Simulation summary

Q: What does MACE-MPA-0 (machine-learned potential) give for the (1 0 1) facet of CaZn$_{4}$Al$_{2}$ (#139) (4.1 Å film)?
A: The surface energy is 0.8 J/m2.

Q: What does MACE-MPA-0 (machine-learned potential) give for the (0 0 1) facet of MgY$_{2}$Te$_{4}$ (#12) (13.1 Å film)?
A: The surface energy is 0.9 J/m2.

Q: What does r2SCAN meta-GGA give for the (1 1 0) facet of MgTiIrGa (#216) (10.9 Å film)?
A: The surface energy is 1.8 J/m2.

Q: What does DFT-LDA give for the (1 1 1) facet of Cs$_{2}$TaI$_{6}$ (#225) (19.7 Å film) (remark: doubtful: it includes the strain energy of another functional's geometry)?
A: The surface energy is 0.1 J/m2.

Task: estimate the vdW-DF-cx result for the (10$\bar{1}$1) facet of Sc$_{4}$IrCo$_{2}$ (#166) (11.2 Å film) (remark: doubtful: it includes the strain energy of another functional's geometry).
Answer: surface energy 2.0 J/m2

Task: estimate the mBEEF result for the (100) surface of MgPb4S4Se (Imm2) (6.1 Å film) (remark: doubtful: it includes the strain energy of another functional's geometry).
Answer: surface energy 0.7 J/m2

Q: What does HSE06 hybrid DFT give for the (0 1 0) facet of Cd$_{3}$O$_{2}$S (#9) (11.3 Å film)?
A: The surface energy is 0.5 J/m2.

Task: estimate the r2SCAN meta-GGA result for the (0001) facet of Sr$_{3}$RhN$_{3}$ (#176) (7.9 Å film).
Answer: surface energy 0.8 J/m2

Task: estimate the HSE03 result for the (10$\bar{1}$0) facet of Ba$_{7}$Sr$_{4}$Ca (#164) (17.5 Å film) (remark: doubtful: it includes the strain energy of another functional's geometry).
Answer: surface energy 0.4 J/m2

Task: estimate the r2SCAN meta-GGA result for the (1 0 0) facet of Ir$_{4}$CuGa$_{3}$ (#139) (10.6 Å film).
Answer: surface energy 1.9 J/m2

Task: estimate the optB88-vdW result for the (0001) facet of BaPb$_{3}$ (#166) (14.2 Å film) (remark: doubtful: it includes the strain energy of another functional's geometry).
Answer: surface energy 0.5 J/m2

Q: What does GGA-PBEsol give for the (1 0 0) facet of MgLaY (#107) (9.4 Å film)?
A: The surface energy is 0.9 J/m2.

Task: estimate the HSE06 hybrid DFT result for the (0 0 1) facet of WInO$_{4}$ (#14) (8.0 Å film) (remark: doubtful: it includes the strain energy of another functional's geometry).
Answer: surface energy 0.8 J/m2

Task: estimate the r2SCAN meta-GGA result for the (0 0 1) facet of scheelite-type DyVO$_{4}$ (5.6 Å film) (remark: doubtful: the cell isn't fully relaxed).
Answer: surface energy 0.6 J/m2

Task: estimate the PET-OMat-S (machine-learned potential) result for the (1 0 0) facet of Co$_{4}$Ni$_{8}$Cu (#12) (11.6 Å film).
Answer: surface energy 2.6 J/m2

Task: estimate the r2SCAN meta-GGA result for the (1 0 0) facet of SrCa$_{4}$Au$_{2}$ (#11) (7.6 Å film).
Answer: surface energy 0.6 J/m2